Calculated properties

DFT-PBEsol gives perovskite CaTiO3 with 6 Ca replaced by Nd and 6 Ti by Al in a supercell of 8 formula units (one quasirandom cell, stress-free, Pm space group, pseudocubic axes ordered a ≤ b ≤ c, monodomain, 0 K, strain fixed) (remark: not checked against measurements; r2SCAN+rVV10 overestimates undoped CaTiO3's permittivity) an effective dielectric constant along the a axis over a ±1 MV/cm field range of 32.0, an electric-field-induced polarisation in the a direction at 1 MV/cm of 2.75 μC cm⁻² and a stored energy density ∫E dP from 0 to 1 MV/cm along a of 1.37 J/cm³.